Crystal & Symmetry & Theory & Remark & Result \\
\hline
zirconium palladium telluride (ZrPdTe4) & No. 164 & r²SCAN & doubtful & Drude plasma energy (mean over directions) 1.985 eV; Drude plasma energy (in the basal plane) 1.982 eV; Drude plasma energy (along c) 1.992 eV \\
rubidium potassium sodium bromide (RbK2NaBr4) & No. 10 & rev-vdW-DF2 & - & volume 35.4 Å³ per atom \\